Simulation summary

rearranged form of fluorinated α-Al2O3(1-102), with terminal F and bridging F, after adsorbing 1.6 HF per nm², periodic surface cell, 1.22 nm² in area by r²SCAN+rVV10 (remark: a rebuilt layer, which a real surface needn't reach; from a provisional projection) → mean F-Al ICOHP for added F bonded to 1 Al -7.72 eV, mean F-Al bond order (ICOBI) for added F bonded to 1 Al 0.67